Al(C2H5)F2 adsorbed on Al/Ni-terminated NiAl(110)
functional: rev-vdW-DF2
shortest adsorbate-to-substrate Al–Ni bond distance: 2.37 Å
shortest Al(adsorbate)–Al(surface) bond length: 2.89 Å
shortest adsorbate-to-substrate F–Al bond distance: 1.91 Å
r(Al–C) within the adsorbate: 1.96 Å
intra-adsorbate C–C bond length: 1.54 Å
r(Al–F) within the adsorbate: 1.83 Å